CaPd4O8 (R-3m), +3% biaxial strain in the (0001) plane, other dimensions held
functional: PBEsol
energy relative to the unstrained cell: 20.62 meV/atom
mean in-plane stress, positive in tension: 7.769 GPa

Rb3KIn4Bi4H4 (R3m)
functional: HSE06
calculated band gap: 0.43 eV